Simulation summary

According to r2SCAN+rVV10, the (001) surface of C6H5K2NaO7 (space group P-1) (ending in H over O) has an outward displacement of the outermost H atoms relative to the slab centre of -0.01 angstrom.
At the r2SCAN+rVV10 level, a Mn2S6Ta(20-3) slab (space group C2/m, monoclinic) (terminated by S (out of TaS2), with S (out of MnS2), MnS (out of MnS2), TaS (out of TaS2) and S beneath) shows an outward displacement of the outermost S atoms relative to the slab centre of -0.64 angstrom.
At the DFT-r2SCAN level, a stannite CuInSe4Zn2(001) slab (terminated by a half layer of Zn, with 2 Se beneath) shows an outward displacement of the outermost Zn atoms relative to the slab centre of -1.23 angstrom.
According to DFT-r2SCAN, an AsPU(101) slab (space group P4/nmm, tetragonal) (P-terminated, with As beneath) has an outward displacement of the outermost P atoms relative to the slab centre of -0.08 angstrom.
At the DFT-r2SCAN level, a CaFe2P2(103) slab (space group I4/mmm, tetragonal) (Fe-terminated, with P beneath) shows an outward displacement of the outermost Fe atoms relative to the slab centre of -0.08 angstrom.
According to DFT-r2SCAN, the (103) surface of Hf2Au (space group I4/mmm) (ending in Hf2Au over Hf2Au) has an outward displacement of the outermost Hf atoms relative to the slab centre of -0.02 angstrom and an outward displacement of the outermost Au atoms relative to the slab centre of -0.16 angstrom.
According to DFT-r2SCAN, an InPd3(110) slab (space group Pm-3m, cubic) (terminated by a half layer of Pd, with PdIn beneath) has an outward displacement of the outermost Pd atoms relative to the slab centre of -0.21 angstrom.
According to DFT-r2SCAN, the (110) surface of Zr4N (space group Cmce) (ending in 2 Zr over N) has an outward displacement of the outermost Zr atoms relative to the slab centre of -0.28 angstrom.
At the DFT-r2SCAN level, a Ba3IrLaO6(11-20) slab (space group R-3c, rhombohedral) (terminated by 2 Ba, with 2 O beneath) shows an outward displacement of the outermost Ba atoms relative to the slab centre of -0.19 angstrom.
According to r2SCAN+rVV10, a Bi2OSe2(102) slab (space group P4/nmm, tetragonal) (Bi-terminated, with Bi and O beneath) has an outward displacement of the outermost Bi atoms relative to the slab centre of 0.25 angstrom.
At the DFT-r2SCAN level, a CaS3Sc2(10-11) slab (space group P-3m1, trigonal) (terminated by a half layer of Ca, with S beneath) shows an outward displacement of the outermost Ca atoms relative to the slab centre of 0.03 angstrom.
According to DFT-r2SCAN, a Nb2Ru(10-10) slab (space group P-3m1, trigonal) (NbRu-terminated, with 2 Nb beneath) has an outward displacement of the outermost Nb atoms relative to the slab centre of -0.08 angstrom and an outward displacement of the outermost Ru atoms relative to the slab centre of -0.31 angstrom.
At the DFT-r2SCAN level, the (001) surface of BaRh2(P2O7)2 (space group P-1) (ending in O over O) shows an outward displacement of the outermost O atoms relative to the slab centre of -0.06 angstrom.
At the DFT-r2SCAN level, a β-Ta(110) slab (space group P42/mnm, tetragonal) (terminated by 2 Ta, with 2 Ta and 4 Ta beneath) shows an outward displacement of the outermost Ta atoms relative to the slab centre of -0.23 angstrom.
At the DFT-r2SCAN level, a PbS(211) slab (space group Pm-3m, cubic) (PbS-terminated, with PbS beneath) shows an outward displacement of the outermost S atoms relative to the slab centre of -0.06 angstrom and an outward displacement of the outermost Pb atoms relative to the slab centre of -0.27 angstrom.
At the DFT-r2SCAN level, a RhSi3Y2(10-11) slab (space group P63/mmc, hexagonal) (Rh-terminated, with 3 Si and 4 Y beneath) shows an outward displacement of the outermost Rh atoms relative to the slab centre of -0.73 angstrom.